First-principles data

| crystal | system | method | remark | quadrupole coupling C_Q of ⁶⁷Zn [MHz] |
|---|---|---|---|---|
| underdense amorphous InGaZnO4 of density 5.24 g/cm³ | Zn atom (bonded to 4 O; 2.64 Å from the defect) at interstitial H (charge -1; as H on metal; nearest metals In at 1.8 Å, In at 1.9 Å, Zn at 2.6 Å, Ga at 2.8 Å and In at 3.4 Å) | HSE06 on r²SCAN geometries | such values missed their lab check; a learned potential made the glass; usually not the lowest form at this charge; includes a lasting rearrangement of the glass | 19.7 |